Calculated properties

Calculations on an isolated sheet of tin ditelluride (SnTe2) (two layers, parallel, Te over a deeper Te) with PBE+D3(BJ) (remark: doubtful) yield a thickness excluding van der Waals radii of 9.301 Å and an interlayer separation d (center to center) of 5.799 Å.